Crystal	Space group	System	Theory	Work function [eV]
Sc2HfN3	P-3m1	(10-12) surface	r2SCAN+rVV10	2.08
IrY3O	Cmcm	(010) face	r²SCAN	3.12
Ga2CoFe4	R-3m	(11-20) face	r²SCAN	4.67
Al3Zn3Sr4Si17	R3c	(11-20) face	r²SCAN	3.60
Cu11Ti16P16S8	P-3m1	(0001) face	r²SCAN	4.09
PtCo	Cmcm	(111) face	r²SCAN	5.10
NaHfPd6	P4/mmm	(100) surface	r²SCAN	3.39
Zr2W3Re	R-3m	(10-11) surface	r²SCAN	2.96
Ni3MgB	Pm-3m	(110) face	r2SCAN+rVV10	4.46
AlCo4Fe	C2/m	(101) face	r²SCAN	4.79
ScBa2LiSi2	P-4m2	(001) face	r2SCAN+rVV10	1.95
CsCl-type IrY	-	(110) face	r²SCAN	3.74
OsLa	P6_3/mmc	(10-10) face	LDA	2.53
Pd6Sr2Si	R-3m	(11-23) face	r²SCAN	3.46
Pd3Ni	P4/nmm	(104) face	r²SCAN	5.05
Ta17C9N10	C2/m	(20-3) face	r²SCAN	3.68